a-SiO2 terminated by OH at an areal density of 4.1 nm⁻², band of the rock of CH3 bonded to N (one mode per cell) at the reacting site after the step O-H* + (O)2Hf(NEtMe)2* → (O)3Hf(NEtMe)* + HNEtMe (earlier: Hf(NEtMe)4 binds at O-H and loses NEtMe as HNEtMe, then the grafted group loses NEtMe as HNEtMe to another O-H), supercell cross-section 1.5 nm² / GGA-PBEsol (remark: not checked against measurements; one small patch, and a learned potential made the glass; the product may have lower forms; rough, from few k-points) / in-plane IR intensity per cell (x + y) 2.6 km/mol